Simulation summary

At the r²SCAN+rVV10//rev-vdW-DF2 level, the reaction Ru(acac)2(CO)2* → Ru(acac)(CO)2* + acac* on Ru(0001) precovered with 7.5 H per nm² (1.59 nm² cell, acac: acetylacetonate) (remark: the same calculation in rev-vdW-DF2 missed its lab check on clean surfaces' barriers; any barrier to entering the layer is left out; the saddle is mainly another motion than the bond's breaking) shows an apparent activation barrier, referenced to the gas-phase reactant of -2.44 eV. At the optB88-vdW//rev-vdW-DF2 level, the reaction H2O* → OH* + H* on Mo(110) precovered with 15.2 O per nm² (1.12 nm² cell) (remark: the same calculation in rev-vdW-DF2 missed its lab check on clean surfaces' barriers; the barrier may be too high, as the path starts above the reactants' lowest state; the surface itself rearranges; the layer rearranges into a higher form than its reference, and a lower one may exist) shows an apparent activation barrier, referenced to the gas-phase reactant of 3.11 eV and a ΔΔE_TS (covered − clean, each vs. gas phase) of 3.40 eV. At the rev-vdW-DF2 level, H abstraction from Si2H6* forming SiH3SiH2* and H* on Rh(111) functionalized with 1.9 acac per nm² (1.57 nm² cell, acac: acetylacetonate) (remark: this method missed its lab check on clean surfaces' barriers; any barrier to entering the layer is left out; the saddle is mainly another motion than the bond's breaking) shows an apparent activation barrier, referenced to the gas-phase reactant of 0.15 eV. According to r²SCAN+rVV10//rev-vdW-DF2, the reaction Si3H8* → SiH3SiH2* + SiH3* on Si-terminated tetragonal MoSi2(112) precovered with 12.1 O per nm² (slab cell with a surface area of 1.24 nm²) (remark: the same calculation in rev-vdW-DF2 missed its lab check on clean surfaces' barriers; the layer has a lower arrangement that the search missed; the surface itself rearranges; may include a further rebuilding of the surface; a lower path, on which other bonds change too, may exist; only an estimate, as no saddle converged) has an apparent activation barrier, referenced to the gas-phase reactant of 0.58 eV.